First-principles data

Formula	Symmetry	Theory	Result
rhombohedral Sn7SBr12	R-3, No. 148	r2SCAN+rVV10	S-site V_zz 0.42 ×10²¹ V/m²; (V_xx − V_yy)/V_zz at the S site 0.00; S quadrupolar coupling constant C_Q (absolute value) 0.704 MHz; highest ν_NQR(S) 0.352 MHz
tetragonal Rh2LaCaN2	P-4m2, No. 115	r²SCAN	Ca-site V_zz -0.14 ×10²¹ V/m²; (V_xx − V_yy)/V_zz at the Ca site 0.00; Ca quadrupolar coupling constant C_Q (absolute value) 0.138 MHz; highest ν_NQR(Ca) 0.030 MHz; La-site V_zz -5.98 ×10²¹ V/m²; (V_xx − V_yy)/V_zz at the La site 0.00
monoclinic UYBa2S6	P21/c, No. 14	r2SCAN+rVV10	Ba-site V_zz -4.31 ×10²¹ V/m²; (V_xx − V_yy)/V_zz at the Ba site 0.34; Ba quadrupolar coupling constant C_Q (absolute value) 24.6 MHz; highest ν_NQR(Ba) 12.5 MHz; Y-site V_zz 0.97 ×10²¹ V/m²; (V_xx − V_yy)/V_zz at the Y site 0.57
monoclinic Pt(NH3)4Cl2·4NH3	P21/c, No. 14	r2SCAN+rVV10	Cl-site V_zz -0.91 ×10²¹ V/m²; (V_xx − V_yy)/V_zz at the Cl site 0.53; Cl quadrupolar coupling constant C_Q (absolute value) 1.80 MHz; highest ν_NQR(Cl) 0.942 MHz
tetragonal NiMo2	I4/mmm, No. 139	r²SCAN	Mo-site V_zz -2.32 ×10²¹ V/m²; (V_xx − V_yy)/V_zz at the Mo site 0.00; Mo quadrupolar coupling constant C_Q (absolute value) 1.23 MHz; highest ν_NQR(Mo) 0.370 MHz; Ni-site V_zz -1.61 ×10²¹ V/m²; (V_xx − V_yy)/V_zz at the Ni site 0.00
rhombohedral Pd2SrSb	R-3m, No. 166	r²SCAN	Sr-site V_zz -6.13 ×10²¹ V/m²; (V_xx − V_yy)/V_zz at the Sr site 0.00; Sr quadrupolar coupling constant C_Q (absolute value) 45.2 MHz; highest ν_NQR(Sr) 7.53 MHz; Pd-site V_zz 9.76 ×10²¹ V/m²; (V_xx − V_yy)/V_zz at the Pd site 0.00
monoclinic C2H6GaI3Se	P21/c, No. 14	r2SCAN+rVV10	Ga-site V_zz 2.09 ×10²¹ V/m²; (V_xx − V_yy)/V_zz at the Ga site 0.16; Ga quadrupolar coupling constant C_Q (absolute value) 8.64 MHz; highest ν_NQR(Ga) 4.34 MHz; Se-site V_zz -31.5 ×10²¹ V/m²; (V_xx − V_yy)/V_zz at the Se site 0.72
KNiCoCl6	P312	r2SCAN+U+rVV10	K-site V_zz -1.75 ×10²¹ V/m²; (V_xx − V_yy)/V_zz at the K site 0.00; K quadrupolar coupling constant C_Q (absolute value) 2.56 MHz; highest ν_NQR(K) 1.28 MHz; Ni-site V_zz 0.46 ×10²¹ V/m²; (V_xx − V_yy)/V_zz at the Ni site 0.00
Y5Mn2Te2	Cmcm	r2SCAN+rVV10	Te-site V_zz 7.32 ×10²¹ V/m²; (V_xx − V_yy)/V_zz at the Te site 0.68
PaTaVO6	P-31c	r2SCAN+U	Ta-site V_zz 19.7 ×10²¹ V/m²; (V_xx − V_yy)/V_zz at the Ta site 0.00; Ta quadrupolar coupling constant C_Q (absolute value) 1510 MHz; highest ν_NQR(Ta) 324 MHz; V-site V_zz 0.63 ×10²¹ V/m²; (V_xx − V_yy)/V_zz at the V site 0.00
monoclinic AgNaAs2O6	C2/c, No. 15	r²SCAN	As-site V_zz -18.6 ×10²¹ V/m²; (V_xx − V_yy)/V_zz at the As site 0.41; As quadrupolar coupling constant C_Q (absolute value) 140 MHz; highest ν_NQR(As) 71.8 MHz
monoclinic Al3W2Y4C3	C2/c, No. 15	r²SCAN	W-site V_zz 16.3 ×10²¹ V/m²; (V_xx − V_yy)/V_zz at the W site 0.71
hexagonal Au3Pt2La	P6/mmm, No. 191	r²SCAN	La-site V_zz 16.5 ×10²¹ V/m²; (V_xx − V_yy)/V_zz at the La site 0.00; La quadrupolar coupling constant C_Q (absolute value) 82.3 MHz; highest ν_NQR(La) 17.6 MHz
monoclinic PaLiCl6	C2/m, No. 12	r2SCAN+rVV10	Li-site V_zz 0.054 ×10²¹ V/m²; (V_xx − V_yy)/V_zz at the Li site 0.12; Li quadrupolar coupling constant C_Q (absolute value) 0.052 MHz; highest ν_NQR(Li) 0.026 MHz; Pa-site V_zz 11.6 ×10²¹ V/m²; (V_xx − V_yy)/V_zz at the Pa site 0.70
tetragonal RuMnGe4	I4/mcm, No. 140	r²SCAN	Mn-site V_zz -7.59 ×10²¹ V/m²; (V_xx − V_yy)/V_zz at the Mn site 0.00; Mn quadrupolar coupling constant C_Q (absolute value) 60.5 MHz; highest ν_NQR(Mn) 18.2 MHz; Ru-site V_zz -0.33 ×10²¹ V/m²; (V_xx − V_yy)/V_zz at the Ru site 0.00
triclinic BaP8	P-1, No. 2	r²SCAN	Ba-site V_zz -2.57 ×10²¹ V/m²; (V_xx − V_yy)/V_zz at the Ba site 0.89; Ba quadrupolar coupling constant C_Q (absolute value) 14.6 MHz; highest ν_NQR(Ba) 8.23 MHz
tetragonal PdRh9Mn2	P4/mmm, No. 123	r²SCAN	Mn-site V_zz -0.63 ×10²¹ V/m²; (V_xx − V_yy)/V_zz at the Mn site 0.00; Mn quadrupolar coupling constant C_Q (absolute value) 5.02 MHz; highest ν_NQR(Mn) 1.51 MHz; Pd-site V_zz -0.03 ×10²¹ V/m²
trigonal AgKSeO4	P31c, No. 159	r²SCAN	Se-site V_zz -1.22 ×10²¹ V/m²; (V_xx − V_yy)/V_zz at the Se site 0.00
Ba3ZnIn3	C2/m	r²SCAN	Zn-site V_zz -3.39 ×10²¹ V/m²; (V_xx − V_yy)/V_zz at the Zn site 0.82; Zn quadrupolar coupling constant C_Q (absolute value) 10.0 MHz; highest ν_NQR(Zn) 2.73 MHz
Pb4CdF10	R-3m	r²SCAN	Cd-site V_zz -6.16 ×10²¹ V/m²; (V_xx − V_yy)/V_zz at the Cd site 0.00
tetragonal Al4Au2LaGe	P4/nmm, No. 129	r²SCAN	La-site V_zz 9.65 ×10²¹ V/m²; (V_xx − V_yy)/V_zz at the La site 0.00; La quadrupolar coupling constant C_Q (absolute value) 48.1 MHz; highest ν_NQR(La) 10.3 MHz; Al-site V_zz 1.86 ×10²¹ V/m²; (V_xx − V_yy)/V_zz at the Al site 0.49
trigonal IrBaNaF6	P312, No. 149	r²SCAN	Na-site V_zz 0.50 ×10²¹ V/m²; (V_xx − V_yy)/V_zz at the Na site 0.00; Na quadrupolar coupling constant C_Q (absolute value) 1.25 MHz; highest ν_NQR(Na) 0.625 MHz; Ba-site V_zz -7.14 ×10²¹ V/m²; (V_xx − V_yy)/V_zz at the Ba site 0.00
Ni6Ga8Si	R-3	r²SCAN	Ni-site V_zz 1.23 ×10²¹ V/m²; (V_xx − V_yy)/V_zz at the Ni site 0.67; Ni quadrupolar coupling constant C_Q (absolute value) 4.81 MHz; highest ν_NQR(Ni) 2.58 MHz; Si-site V_zz 6.23 ×10²¹ V/m²; (V_xx − V_yy)/V_zz at the Si site 0.00
monoclinic In4Ni2Mg3	C2/m, No. 12	r²SCAN	Ni-site V_zz -2.71 ×10²¹ V/m²; (V_xx − V_yy)/V_zz at the Ni site 0.54; Ni quadrupolar coupling constant C_Q (absolute value) 10.6 MHz; highest ν_NQR(Ni) 5.56 MHz